When PdPbO$_2$ (space group Imma, No. 74) (+1.5% uniaxial strain along [001], other dimensions held) is calculated with PBE, the ΔE vs. the undeformed cell is 0.774 meV/atom and the applied uniaxial stress (σ > 0 for tension) is 1.197 GPa.
We ran PET-OMat-S (machine-learned potential) on AuCu2I3 (space group P3m1) (-2.4% uniaxial strain along [11-20]) and found that its ΔE vs. the undeformed cell is 1.480 meV/atom and its applied uniaxial stress (σ > 0 for tension) is -0.666 GPa.
We ran SevenNet-0 (machine-learned potential) on Ni$_6$PtMn (space group Fm-3m, No. 225) (+1.2% biaxial strain in the (111) plane) and found that its ΔE vs. the undeformed cell is 3.116 meV/atom and its ⟨σ$_∥$⟩ (tension positive) is 3.510 GPa.
When Pd2HgAg (space group C2/m) (-1% biaxial strain in the (010) plane) is calculated with MACE-MPA-0 (machine-learned potential), the ΔE vs. the undeformed cell is 1.656 meV/atom and the ⟨σ$_∥$⟩ (tension positive) is -1.516 GPa.
When Sn$_2$ZnNi (space group P-3m1, No. 164) (-1.5% biaxial strain in the (11-20) plane) is calculated with PET-OMat-S (machine-learned potential), the ΔE vs. the undeformed cell is 3.639 meV/atom and the ⟨σ$_∥$⟩ (tension positive) is -2.022 GPa.
When Ag2PbGeTe4 (space group Ama2) (-0.8% biaxial strain in the (001) plane) is calculated with r2SCAN, the ΔE vs. the undeformed cell is 0.674 meV/atom and the ⟨σ$_∥$⟩ (tension positive) is -0.383 GPa.
We ran Stillinger-Weber (force field) on CdZnS2 (space group Cm) (+0.5% uniaxial strain along [001]) and found that its ΔE vs. the undeformed cell is 0.159 meV/atom and its applied uniaxial stress (σ > 0 for tension) is 0.443 GPa.
We ran PET-OMat-S (machine-learned potential) on Ga$_4$Na (space group I4/mmm, No. 139) (-0.5% uniaxial strain along [001]) and found that its ΔE vs. the undeformed cell is 0.096 meV/atom and its applied uniaxial stress (σ > 0 for tension) is -0.304 GPa.
We ran PET-MAD-S 1.6 (machine-learned potential) on GaIn$_3$Te$_4$ (space group I422, No. 97) (+4.5% biaxial strain in the (001) plane) and found that its ΔE vs. the undeformed cell is 15.14 meV/atom and its ⟨σ$_∥$⟩ (tension positive) is 1.563 GPa.
We ran GFN1-xTB (tight binding) on W$_6$Nb (space group C2/m, No. 12) (+3% biaxial strain in the (001) plane, other dimensions held) and found that its ΔE vs. the undeformed cell is 59.13 meV/atom and its ⟨σ$_∥$⟩ (tension positive) is 16.77 GPa.
When a free-standing 2D crystal of GaIn$_3$Se$_3$S (-0.75% biaxial strain in its plane) is calculated with PET-OMAD-S (machine-learned potential), the ΔE vs. the undeformed cell is 0.873 meV/atom and the mean normal membrane stress (tension positive) is -0.576 N/m.
When HfZrSe4 (space group P-3m1) (-1% biaxial strain in the (0001) plane) is calculated with PET-OMAD-S+D3(BJ) (machine-learned potential), the ΔE vs. the undeformed cell is 1.704 meV/atom and the ⟨σ$_∥$⟩ (tension positive) is -1.222 GPa.